DFT results

* surface of dried amorphous SiO2, with exposed Si atoms under strain and 1.4 free OH per square nanometre, N atom (bonded to H, N and C) of intact adsorbed benzotriazole, adsorbed at an areal density of 0.69/nm²: r²SCAN ΔSCF on r²SCAN+rVV10 geometries (remark: its lab check passed, but had no case like this; one small patch, and a learned potential made the glass; the surface is metastable, as it has a lower form; less sure, as electrons probably drifted into a level that the hole pulls down) N 1s XPS binding energy referred to the vacuum level of the surface before adsorption and calibrated to a single measured peak 408.72 eV
* β-Si3N4 (0001) facet functionalized with NH2 at 6.0/nm² and NH at 6.0/nm², surface N atom (bonded to 2 H and Si, and to Al of the adsorbate; donating an H bond to N; level with the adsorbate-free surface's top heavy atom; one of 2 alike) beside the adsorbed product of the step N-AlEt2* + NH3 → N-AlEt(NH2)* + C2H6 (earlier: AlEt3 monomer binds at N-H and loses Et as C2H6), adsorbed at an areal density of 0.67/nm²: PBEsol ΔSCF on r²SCAN+rVV10 geometries (remark: its lab check passed, but had no case like this; the product may have lower forms) N 1s XPS binding energy referred to the vacuum level of the surface before adsorption and calibrated to a single measured peak 402.78 eV, N 1s binding energy shift relative to the substrate peak 2.22 eV